Simulation summary

wurtzite AlN [P63mc], C on N's site next to a vacancy of Al, charge -2, atom: Al with 3 N at 1.88 to 1.95 Å and 1 C at 1.92 Å, 1.9 Å from the defect by r²SCAN → Bader charge of Al (ground state) 2.37 e, change in the Bader charge of Al (from the perfect crystal) -0.03 e
a-Al2O3 with F coverage of 7.2 nm⁻², surface Al atom (bonded to F and 3 O; 1.6 Å below the adsorbate-free surface's top heavy atom) beside intact adsorbed AlEt3, coverage 0.90 × 10¹⁴ cm⁻² by r2SCAN on r2SCAN+rVV10 geometries (remark: one small patch, and a learned potential made the glass; the surface is metastable, as it has a lower form; partly dissociated, with a bond stretched by over 18%; a bond of the surface opens) → Bader charge of Al (ground state) 2.49 e, Bader charge of Al (with the core hole, counting its charge) 2.95 e